DFT results

crystal  symmetry  case  functional  remark  result
ordered In0.25Ga0.75As  Pmm2, orthorhombic  +0.5% biaxial strain parallel to (010)  r²SCAN  -  volume 24 Å³/atom
Ga2Sc2AlN5  R3m, rhombohedral  under 3 GPa pressure  GGA-PBEsol  without LO-TO splitting  highest zone-center phonon 721 cm-1
MnGe4  Im-3m, cubic  -  TPSS  doubtful: it includes the strain energy of another functional's geometry  formation energy 0.1 eV/atom
SnGe3S2Se2  R3m, rhombohedral  -0.5% biaxial strain parallel to (0001)  SG4  -  volume 21 Å³/atom
NaAg2InCl6  R3, rhombohedral  -4.5% biaxial strain in (0001), no Poisson relaxation  r²SCAN  -  lowest optical phonon at the zone centre (negative if imaginary) 41.67 cm⁻¹; mean electronic relative permittivity 3.522; long-wavelength refractive index (mean over directions) 1.877
VOsPt2  P4/mmm, tetragonal  -  r²SCAN  -  lowest optical phonon at the zone centre (negative if imaginary) 105.0 cm⁻¹
GePtO4  I4_1md, tetragonal  -  GGA-PBEsol  doubtful  static dielectric constant 13
SrPt3Zn2  P6/mmm, hexagonal  -  r²SCAN  -  resistivity at 300 K 10 μΩ cm
CaMg2Ag2  I4/mmm, tetragonal  -  AM05  -  volume 23 Å³/atom
Mo2AlRh  Pmm2, orthorhombic  -  r²SCAN  -  formation energy -0.2 eV/atom
Mo2CuRh  I4/mmm  -  r²SCAN  -  resistivity times mean free path, ρλ (in the basal plane) 6.332 10⁻¹⁶ Ω m²; resistivity times mean free path, ρλ (along c) 9.037 10⁻¹⁶ Ω m²
NiAu2Zn  Fm-3m, cubic  -  r²SCAN  -  volume 15 Å³/atom
Sn4GeSe5  I4  -  DD-RSH-CAM  -  calculated smallest direct gap 0.542 eV
Ba2GeS4  Ama2, orthorhombic  with the lattice vectors of Ba2SiS4  r²SCAN  -  lowest optical phonon at the zone centre (negative if imaginary) 41.57 cm⁻¹; mean electronic relative permittivity 4.597; long-wavelength refractive index (mean over directions) 2.144
SrScIr4  F-43m, cubic  with the lattice vectors of SrYIr4  r²SCAN  -  density of states within about 0.2 eV of the Fermi level 0.895 states/eV per atom
Cs2TeBr4I2  I4/mmm  -  HISS  without LO-TO splitting  highest zone-center phonon 183 cm-1
MoIrGe  F-43m, cubic  -  HSE  -  bulk modulus 231 GPa
ordered Zr3In0.5Ga0.5  Pm-3, cubic  -  r²SCAN  -  volume 22 Å³/atom
L12 TiNi3  Pm-3m  -  MACE-MPA-0 (machine-learned potential)  -  lowest optical phonon at the zone centre (negative if imaginary) 189.8 cm⁻¹
SrLaSi4  I-4m2, tetragonal  -  r²SCAN  -  volume 22 Å³/atom
MoTaC2  P6_3/mmc, hexagonal  -  PET-OMat-S (machine-learned potential)  -  shear modulus (Hill average) 185.7 GPa; Young's modulus (Hill average) 467.2 GPa; elastic constant C11 535.7 GPa; elastic constant C12 161.6 GPa; elastic constant C13 211.7 GPa; elastic constant C33 684.1 GPa
AgCuHgSnTe4  I-4  -  GGA-PBEsol  -  elastic constant C44 23.06 GPa; Poisson's ratio (Hill average) 0.350; longitudinal speed of sound in a polycrystal 3.225 km/s; transverse speed of sound in a polycrystal 1.550 km/s; elastic Debye temperature 165.0 K
Sc2InAlN4  P4mm, tetragonal  +1.5% biaxial strain parallel to (001)  GGA-PBEsol  -  energy relative to the unstrained cell 5.206 meV/atom; mean in-plane stress, positive in tension 5.108 GPa
BZO  I4/mcm, tetragonal  applied [110]–[001] shear of +1.5%  DFT-LDA  -  energy relative to the unstrained cell 0.714 meV/atom; shear stress 1.169 GPa
CsVN2  Fd-3m  -  vdW-DF3-opt2  -  highest zone-centre vibration of the computed cell 1028 cm⁻¹
YHCl2  P6_3/mmc, hexagonal  -  rVV10  -  hole mass (harmonic mean over directions) 1.524 m_e; shear modulus (Hill average) 19.76 GPa; Young's modulus (Hill average) 49.43 GPa; elastic constant C11 110.9 GPa; elastic constant C12 29.56 GPa
GdIr3Pt2  Cmmm, orthorhombic  -  GGA-PBEsol  -  density of states within about 0.4 eV of the Fermi level 0.804 states/eV per atom; spin polarisation near the Fermi level 0.16 %; largest spin moment on one atom 6.954 μB
MgCd4S2Se3  R3m  -  HSE  -  formation energy -0.9 eV/atom
LaYCu2S4  P-3m1  +1.5% biaxial strain in the (11-20) plane  PET-OMat-S+D3(BJ) (machine-learned potential)  -  volume 27 Å³/atom
InGaPAs  P3m1  -  r²SCAN  -  density 4.972 g/cm³; mean distance to the nearest neighbour 2.437 Å; lattice constant a 4.080 Å; lattice constant c 6.729 Å; mean distance from the Ga site to its 4 nearest neighbours 2.459 Å
RuAs4  P-1  -  GGA-PBEsol  -  calculated band gap 0.4 eV
SrCaSn2O6  Amm2  -  r²SCAN  -  highest zone-centre vibration of the computed cell 687.9 cm⁻¹; energy of mixing from CaSnO3 and SrSnO3 in the Cmcm structure 5.752 meV/atom